Task: estimate the r2SCAN result for an unsupported 3.04-nm-thick nanosheet with (110) faces, made of AlNi (Pm-3m, cubic) (15 atomic layers, with 8.6 O atoms/nm² adsorbed in an ordered layer on the top face) (remark: not checked against measurements).
Answer: energy of adsorption per oxygen atom from 1/2 O<sub>2</sub>, negative when bound, neglecting zero-point vibrations -3.66 eV

Task: estimate the RPBE on rescaled r2SCAN geometries result for an unsupported 1.18-nm-thick nanosheet with (111) faces, made of ScAl<sub>3</sub> (Pm-3m, cubic) (5 atomic layers, with 3.5 O atoms/nm² adsorbed in an ordered layer on the top face) (remark: not checked against measurements).
Answer: energy of adsorption per oxygen atom from 1/2 O<sub>2</sub>, negative when bound, neglecting zero-point vibrations -4.23 eV

Q: What does PBEsol on rescaled r2SCAN geometries give for an unsupported 0.64-nm-thick nanosheet with (110) faces, made of AlIr (Pm-3m, cubic) (3 atomic layers, with 7.9 O atoms/nm² adsorbed in an ordered layer on the top face) (remark: not checked against measurements)?
A: The energy of adsorption per oxygen atom from 1/2 O<sub>2</sub>, negative when bound, neglecting zero-point vibrations is -2.97 eV.

Q: What does r2SCAN give for a free-standing 0.64 nm thick (0001) film of Ru (P63/mmc) (3 atomic layers, with 7.9 O atoms/nm² adsorbed in an ordered layer on the top face) (remark: not checked against measurements)?
A: The energy of adsorption per oxygen atom from 1/2 O<sub>2</sub>, negative when bound, neglecting zero-point vibrations is -2.70 eV.

Q: What does r2SCAN give for an unsupported 0.78-nm-thick nanosheet with (111) faces, made of AlRu (Pm-3m, cubic) (9 atomic layers, both faces Al-terminated, with 6.5 O atoms/nm² adsorbed in an ordered layer on the top face) (remark: not checked against measurements)?
A: The energy of adsorption per oxygen atom from 1/2 O<sub>2</sub>, negative when bound, neglecting zero-point vibrations is -2.77 eV.

Task: estimate the PBEsol on rescaled r2SCAN geometries result for an unsupported 0.59-nm-thick nanosheet with (001) faces, made of NbAs (I4<sub>1</sub>md, tetragonal) (4 atomic layers, unlike faces with the top one Nb-terminated, with 8.3 O atoms/nm² adsorbed in an ordered layer on the top face) (remark: not checked against measurements).
Answer: energy of adsorption per oxygen atom from 1/2 O<sub>2</sub>, negative when bound, neglecting zero-point vibrations -4.25 eV

Q: What does r2SCAN give for an unsupported 0.63-nm-thick nanosheet with (110) faces, made of AlRh (Pm-3m, cubic) (3 atomic layers, with 8 O atoms/nm² adsorbed in an ordered layer on the top face) (remark: not checked against measurements)?
A: The energy of adsorption per oxygen atom from 1/2 O<sub>2</sub>, negative when bound, neglecting zero-point vibrations is -3.15 eV.

Task: estimate the RPBE on rescaled r2SCAN geometries result for an unsupported 1.14-nm-thick nanosheet with (100) faces, made of Rh (Fm-3m, cubic) (6 atomic layers, with 6.9 O atoms/nm² adsorbed in an ordered layer on the top face) (remark: not checked against measurements).
Answer: energy of adsorption per oxygen atom from 1/2 O<sub>2</sub>, negative when bound, neglecting zero-point vibrations -1.48 eV